First-principles data

Crystal & System & Functional & Remark & Average phonon-defect scattering rate at 0.5 THz [ns⁻¹] & Average phonon-defect scattering rate at 1 THz [ns⁻¹] \\
\hline
ZnO & $\mathrm{N_{O}}$ defect, 1 × 10^20 defects per cm^3, each with charge +1 and 2 unpaired electrons, no phonon scattering by free carriers & r2SCAN + T-matrix and Boltzmann transport & this method missed its lab check on dopants that give free carriers; the defect's scattering is probably a little low; leaves out scattering by the defect's spin or reorientation; the longest shear waves are probably too slow; sensitive to a small gap between the defect's levels & 0.18 & 1.9 \\